{"compound": "hexagonal LaRh2Zn3", "space_group": "P6/mmm, #191", "method": "r2SCAN meta-GGA", "magnetic moment [Bohr magnetons per atom]": 0.00}
{"compound": "orthorhombic K2AuIn", "space_group": "Cmcm, #63", "method": "r2SCAN meta-GGA", "magnetic moment [Bohr magnetons per atom]": 0.00}
{"compound": "hexagonal SrHgO2", "space_group": "P63/mmc, #194", "method": "r²SCAN+rVV10", "magnetic moment [Bohr magnetons per atom]": 0.00}
{"compound": "tetragonal Na2Tl5In", "space_group": "I4/mmm, #139", "method": "r2SCAN meta-GGA", "magnetic moment [Bohr magnetons per atom]": 0.00}